Compound	System	Method	Remark	C_Q (e²qQ/h) of ⁷¹Ga [MHz]	Asymmetry ηQ of the quadrupole coupling tensor
amorphous In-Ga-Zn oxide (In:Ga:Zn = 1:4:1)	Ga atom (bonded to 4 O; 3.98 Å from the defect) at an O vacancy holding one H (charge +1; as H on metal; the missing O was bonded to 1 In, 1 Ga and 1 Zn; nearest metals Ga at 1.9 Å, In at 2.1 Å, Zn at 2.2 Å, Ga at 3.5 Å and Zn at 3.6 Å)	r2SCAN meta-GGA	such values missed their lab check; a learned potential made the glass	-12.6	0.81